Calculated properties

Ni5PtO8 (space group Immm, orthorhombic) by r2SCAN+U => formation energy per atom -1.02 eV per atom
SrAu5Al2As (space group R3m, rhombohedral) by DFT-r2SCAN => mean atomic volume 20.6 A^3/atom
YCuCdAs2 (space group P3m1) by r2SCAN+U => ρ 6.33 g/cc
BeAlBON2 (space group R3m, rhombohedral) by DFT-r2SCAN => formation energy per atom -1.73 eV per atom
BaSiBi (space group P1, triclinic) by DFT-r2SCAN => formation energy per atom -0.60 eV per atom
SrCdInSb2 (space group R-3m, rhombohedral) by r2SCAN+rVV10 => calculated smallest valence-to-conduction band separation at the same k-point 0.11 eV
BaC2 (space group I-4m2, tetragonal) by DFT-r2SCAN => formation energy per atom 0.13 eV per atom; vs measured: BaC2 (I4/mmm): formation enthalpy -18 kcal/mol (298 K)
zinc-blende CdS (space group F-43m) by DFT-r2SCAN => shear modulus G 17 GPa, Young's modulus 47 GPa; vs measured: CdS (P63mc): Young's modulus 45 GPa; CdS (hexagonal, P63mc): shear modulus 15 GPa (293 K, polycrystal average from single-crystal data)